amorphous form of InGaZnO4, O atom (bonded to 2 In and 1 Ga; 2.45 Å from the defect) at interstitial H (charge -1; as a hydroxyl; nearest metals Ga at 2.4 Å, In at 2.5 Å, In at 2.7 Å, In at 2.9 Å and In at 3.1 Å) / LAK on r2SCAN geometries (remark: such values missed their lab check; a learned potential made the glass; metals trap two of the electrons, and in HSE06 such forms are almost never as stable as charge +1; includes a lasting rearrangement of the glass) / C_Q(¹⁷O): 5.32 MHz